DFT results

tetragonal Cr$_{2}$MnB$_{2}$ (space group P4/mbm, no. 127) was studied in r2SCAN, where its field gradient Vzz (Cr) equals 1.15 ×10²¹ V/m², its field gradient's asymmetry (Cr) equals 0.80, its quadrupole coupling size (Cr) equals 4.17 MHz, its highest NQR line (Cr) equals 2.30 MHz, its field gradient Vzz (Mn) equals 1.07 ×10²¹ V/m² and its field gradient's asymmetry (Mn) equals 0.72.

Within r2SCAN, orthorhombic FeSbS (space group Pbca, no. 61) is found to have a field gradient Vzz (S) of -4.57 ×10²¹ V/m², a field gradient's asymmetry (S) of 0.30, a quadrupole coupling size (S) of 7.68 MHz and a highest NQR line (S) of 3.89 MHz.

trigonal CsTlSeO$_{3}$ (space group P$\bar{3}$m1, no. 164) was studied in r2SCAN, where its field gradient Vzz (Cs) equals 4.19 ×10²¹ V/m², its field gradient's asymmetry (Cs) equals 0.00, its quadrupole coupling size (Cs) equals 0.347 MHz, its highest NQR line (Cs) equals 0.074 MHz, its field gradient Vzz (Se) equals -32.3 ×10²¹ V/m² and its field gradient's asymmetry (Se) equals 0.00.

Within r2SCAN+rVV10, orthorhombic RbLiPuTe$_{3}$ (space group Cmcm, no. 63) is found to have a field gradient Vzz (Rb) of 0.61 ×10²¹ V/m², a field gradient's asymmetry (Rb) of 0.14, a quadrupole coupling size (Rb) of 1.98 MHz, a highest NQR line (Rb) of 0.992 MHz, a field gradient Vzz (Li) of -0.043 ×10²¹ V/m² and a field gradient's asymmetry (Li) of 0.69.

trigonal CaPdIO$_{6}$ (space group P$\bar{3}$1c, no. 163) was studied in r2SCAN, where its field gradient Vzz (Ca) equals -1.28 ×10²¹ V/m², its field gradient's asymmetry (Ca) equals 0.51, its quadrupole coupling size (Ca) equals 1.26 MHz, its highest NQR line (Ca) equals 0.263 MHz, its field gradient Vzz (I) equals -3.03 ×10²¹ V/m² and its field gradient's asymmetry (I) equals 0.87.

hexagonal Zr$_{2}$MoB$_{6}$ (space group P6/mmm, no. 191) was studied in r2SCAN, where its field gradient Vzz (Zr) equals 3.86 ×10²¹ V/m², its field gradient's asymmetry (Zr) equals 0.00, its quadrupole coupling size (Zr) equals 16.4 MHz, its highest NQR line (Zr) equals 4.92 MHz, its field gradient Vzz (Mo) equals 2.05 ×10²¹ V/m² and its field gradient's asymmetry (Mo) equals 0.00.

tetragonal In$_{2}$Sn (space group I4/mmm, no. 139) was studied in r2SCAN, where its field gradient Vzz (In) equals 3.19 ×10²¹ V/m², its field gradient's asymmetry (In) equals 0.00, its quadrupole coupling size (In) equals 59.5 MHz, its highest NQR line (In) equals 9.92 MHz, its field gradient Vzz (Sn) equals 3.93 ×10²¹ V/m² and its field gradient's asymmetry (Sn) equals 0.00.

Within r2SCAN, hexagonal SrPt$_{2}$P (space group P6$_{2}$22, no. 180) is found to have a field gradient Vzz (Sr) of -6.93 ×10²¹ V/m², a field gradient's asymmetry (Sr) of 0.97, a quadrupole coupling size (Sr) of 51.1 MHz, a highest NQR line (Sr) of 7.83 MHz, a field gradient Vzz (P) of 1.63 ×10²¹ V/m² and a field gradient's asymmetry (P) of 0.55.

Within r2SCAN, hexagonal Zr$_{4}$C$_{2}$BiSb (space group P$\bar{6}$m2, no. 187) is found to have a field gradient Vzz (Sb) of -21.2 ×10²¹ V/m², a field gradient's asymmetry (Sb) of 0.00, a quadrupole coupling size (Sb) of 278 MHz and a highest NQR line (Sb) of 83.5 MHz.

monoclinic FePO$_{4}$ was studied in r2SCAN+U, where its field gradient Vzz (Fe) equals -1.29 ×10²¹ V/m², its field gradient's asymmetry (Fe) equals 0.98, its field gradient Vzz (P) equals 1.55 ×10²¹ V/m² and its field gradient's asymmetry (P) equals 0.48.

monoclinic Y$_{3}$AsTe$_{2}$ (space group C2/m, no. 12) was studied in r2SCAN+rVV10, where its field gradient Vzz (As) equals 0.33 ×10²¹ V/m², its field gradient's asymmetry (As) equals 0.32, its quadrupole coupling size (As) equals 2.52 MHz and its highest NQR line (As) equals 1.28 MHz.

Ca2InBi2 (space group P63/mmc) was studied in r2SCAN+rVV10, where its field gradient Vzz (Ca) equals 0.53 ×10²¹ V/m², its field gradient's asymmetry (Ca) equals 0.00, its quadrupole coupling size (Ca) equals 0.522 MHz, its highest NQR line (Ca) equals 0.112 MHz, its field gradient Vzz (In) equals 5.39 ×10²¹ V/m² and its field gradient's asymmetry (In) equals 0.00.

Within r2SCAN+U, tetragonal K$_{3}$Ni$_{2}$Cl$_{7}$ (space group I4/mmm, no. 139) is found to have a field gradient Vzz (Ni) of -1.65 ×10²¹ V/m², a field gradient's asymmetry (Ni) of 0.00, a quadrupole coupling size (Ni) of 6.46 MHz and a highest NQR line (Ni) of 3.23 MHz.

hexagonal Y$_{6}$RhAl$_{2}$ (space group P$\bar{6}$2m, no. 189) was studied in r2SCAN, where its field gradient Vzz (Rh) equals 14.3 ×10²¹ V/m², its field gradient's asymmetry (Rh) equals 0.00, its field gradient Vzz (Al) equals 3.19 ×10²¹ V/m², its field gradient's asymmetry (Al) equals 0.00, its quadrupole coupling size (Al) equals 11.3 MHz and its highest NQR line (Al) equals 3.39 MHz.

Within r2SCAN, Zr6In2ON (space group I4/mmm) is found to have a field gradient Vzz (In) of 2.32 ×10²¹ V/m², a field gradient's asymmetry (In) of 0.00, a quadrupole coupling size (In) of 43.2 MHz, a highest NQR line (In) of 7.21 MHz, a field gradient Vzz (O) of 3.50 ×10²¹ V/m² and a field gradient's asymmetry (O) of 0.00.

KRaBiTeO6 (space group P4/nmm) was studied in r2SCAN, where its field gradient Vzz (Bi) equals -4.44 ×10²¹ V/m², its field gradient's asymmetry (Bi) equals 0.00, its quadrupole coupling size (Bi) equals 45.3 MHz, its highest NQR line (Bi) equals 7.55 MHz, its field gradient Vzz (Te) equals 0.40 ×10²¹ V/m² and its field gradient's asymmetry (Te) equals 0.00.

Within r2SCAN+rVV10, monoclinic C$_{10}$H$_{10}$Br$_{2}$Cl$_{4}$N$_{2}$O$_{2}$U (space group C2/m, no. 12) is found to have a field gradient Vzz (N) of 1.85 ×10²¹ V/m², a field gradient's asymmetry (N) of 0.53, a quadrupole coupling size (N) of 0.913 MHz, a highest NQR line (N) of 0.805 MHz, a field gradient Vzz (U) of 75.8 ×10²¹ V/m² and a field gradient's asymmetry (U) of 0.01.

monoclinic Y$_{4}$SiAs$_{2}$S (space group P2/m, no. 10) was studied in r2SCAN, where its field gradient Vzz (Si) equals 0.76 ×10²¹ V/m², its field gradient's asymmetry (Si) equals 0.85, its field gradient Vzz (S) equals -1.14 ×10²¹ V/m², its field gradient's asymmetry (S) equals 0.69, its quadrupole coupling size (S) equals 1.91 MHz and its highest NQR line (S) equals 1.03 MHz.

tetragonal LaScIn (space group P4/nmm, no. 129) was studied in r2SCAN, where its field gradient Vzz (La) equals 7.99 ×10²¹ V/m², its field gradient's asymmetry (La) equals 0.00, its quadrupole coupling size (La) equals 39.8 MHz, its highest NQR line (La) equals 8.53 MHz, its field gradient Vzz (Sc) equals 1.09 ×10²¹ V/m² and its field gradient's asymmetry (Sc) equals 0.00.

trigonal HfW$_{3}$Fe$_{8}$ (space group P3m1, no. 156) was studied in r2SCAN, where its field gradient Vzz (Hf) equals 0.59 ×10²¹ V/m², its field gradient's asymmetry (Hf) equals 0.00, its quadrupole coupling size (Hf) equals 48.4 MHz and its highest NQR line (Hf) equals 10.4 MHz.

tetragonal Y$_{2}$Ir$_{4}$ZnSn$_{3}$ (space group P$\bar{4}$m2, no. 115) was studied in r2SCAN, where its field gradient Vzz (Y) equals 3.50 ×10²¹ V/m², its field gradient's asymmetry (Y) equals 0.00, its field gradient Vzz (Zn) equals -1.27 ×10²¹ V/m², its field gradient's asymmetry (Zn) equals 0.00, its quadrupole coupling size (Zn) equals 3.76 MHz and its highest NQR line (Zn) equals 1.13 MHz.

Within r2SCAN, orthorhombic LaCeVN$_{4}$ (space group Cmcm, no. 63) is found to have a field gradient Vzz (La) of -7.21 ×10²¹ V/m², a field gradient's asymmetry (La) of 0.38, a quadrupole coupling size (La) of 35.9 MHz, a highest NQR line (La) of 7.58 MHz, a field gradient Vzz (V) of 6.55 ×10²¹ V/m² and a field gradient's asymmetry (V) of 0.04.

Within r2SCAN, tetragonal Ti$_{2}$CuSn (space group P4/mmm, no. 123) is found to have a field gradient Vzz (Ti) of -2.46 ×10²¹ V/m², a field gradient's asymmetry (Ti) of 0.19, a quadrupole coupling size (Ti) of 14.7 MHz, a highest NQR line (Ti) of 3.14 MHz, a field gradient Vzz (Cu) of -4.96 ×10²¹ V/m² and a field gradient's asymmetry (Cu) of 0.00.

Within r2SCAN, monoclinic Sc$_{6}$As$_{2}$P$_{3}$S (space group C2/m, no. 12) is found to have a field gradient Vzz (As) of 0.24 ×10²¹ V/m², a field gradient's asymmetry (As) of 0.63, a quadrupole coupling size (As) of 1.83 MHz, a highest NQR line (As) of 0.976 MHz, a field gradient Vzz (S) of -0.80 ×10²¹ V/m² and a field gradient's asymmetry (S) of 0.17.

NaCeBe2H8 (space group R-3) was studied in r2SCAN, where its field gradient Vzz (Na) equals -0.087 ×10²¹ V/m², its field gradient's asymmetry (Na) equals 0.00, its quadrupole coupling size (Na) equals 0.218 MHz, its highest NQR line (Na) equals 0.109 MHz, its field gradient Vzz (Be) equals 0.45 ×10²¹ V/m² and its field gradient's asymmetry (Be) equals 0.00.

orthorhombic BaAgAuSe$_{2}$ (space group Cmme, no. 67) was studied in r2SCAN+rVV10, where its field gradient Vzz (Se) equals 17.2 ×10²¹ V/m² and its field gradient's asymmetry (Se) equals 0.58.

tetragonal Zr$_{5}$Co$_{2}$Ge (space group I4/mcm, no. 140) was studied in r2SCAN, where its field gradient Vzz (Co) equals 4.83 ×10²¹ V/m², its field gradient's asymmetry (Co) equals 0.08, its quadrupole coupling size (Co) equals 49.0 MHz, its highest NQR line (Co) equals 10.5 MHz, its field gradient Vzz (Ge) equals 5.20 ×10²¹ V/m² and its field gradient's asymmetry (Ge) equals 0.01.

orthorhombic NbCrFe (space group Imma, no. 74) was studied in r2SCAN, where its field gradient Vzz (Nb) equals -0.96 ×10²¹ V/m², its field gradient's asymmetry (Nb) equals 0.46, its quadrupole coupling size (Nb) equals 7.44 MHz, its highest NQR line (Nb) equals 1.22 MHz, its field gradient Vzz (Cr) equals -2.34 ×10²¹ V/m² and its field gradient's asymmetry (Cr) equals 0.20.

monoclinic Y$_{6}$Sn$_{2}$BiSe$_{3}$ (space group C2/m, no. 12) was studied in r2SCAN+rVV10, where its field gradient Vzz (Bi) equals 4.95 ×10²¹ V/m², its field gradient's asymmetry (Bi) equals 0.15, its quadrupole coupling size (Bi) equals 50.5 MHz and its highest NQR line (Bi) equals 8.40 MHz.

CeCoPa2O8 (space group P2/m) was studied in r2SCAN+U, where its field gradient Vzz (Co) equals 6.08 ×10²¹ V/m², its field gradient's asymmetry (Co) equals 0.83, its quadrupole coupling size (Co) equals 61.7 MHz and its highest NQR line (Co) equals 12.2 MHz.

Within r2SCAN, BiTiSbO6 (space group P312) is found to have a field gradient Vzz (Bi) of -7.11 ×10²¹ V/m², a field gradient's asymmetry (Bi) of 0.00, a quadrupole coupling size (Bi) of 72.6 MHz, a highest NQR line (Bi) of 12.1 MHz, a field gradient Vzz (Ti) of 1.76 ×10²¹ V/m² and a field gradient's asymmetry (Ti) of 0.00.

monoclinic La$_{2}$NiSnN (space group P2$_{1}$/m, no. 11) was studied in r2SCAN, where its field gradient Vzz (N) equals -0.52 ×10²¹ V/m², its field gradient's asymmetry (N) equals 0.32, its quadrupole coupling size (N) equals 0.257 MHz and its highest NQR line (N) equals 0.213 MHz.